Computed values

Calculations on CaGaAsO (space group P63mc, hexagonal) (+1.5% shear strain between [0001] and [1-100]) with DFT-PBEsol yield a calculated min. direct gap of 1.621 eV.

With HSE06+D3, we obtain for C6H6S6 (space group P21/c, monoclinic) (+2.4% uniaxial strain along [010]) a calculated min. direct gap of 3.573 eV, a direction-averaged hole mass mh (harmonic mean) of 4.070 m0, an E_strain of 0.474 meV per atom and a uniaxial stress (tension positive) of 0.274 GPa.

With MS-PBEl, we obtain for KInO2 (space group R-3m, rhombohedral) (on the lattice of KPrO2) a calculated min. direct gap of 1.571 eV.

Calculations on C2H6N10O2 (space group P-1, triclinic) with PBEsol+D3 yield a calculated min. direct gap of 2.987 eV.

Calculations on CO2 (space group Cmce, orthorhombic) (at 2 GPa) with DFT-HSE06 yield a calculated min. direct gap of 9.402 eV and a direction-averaged hole mass mh (harmonic mean) of 2.208 m0.

With HSEsol, we obtain for Sn3Sc6Te11Se (space group Cm, monoclinic) a calculated min. direct gap of 1.116 eV.

Calculations on CsGeO6Cl (space group P312, trigonal) with DFT-HSE06 yield a calculated min. direct gap of 4.395 eV.

Calculations on AuCl3 (space group P21/c, monoclinic) (+1.5% shear strain between [001] and [010]) with HSE06+D3(BJ) yield a calculated min. direct gap of 2.512 eV and a median optical excitation energy of 6.008 eV.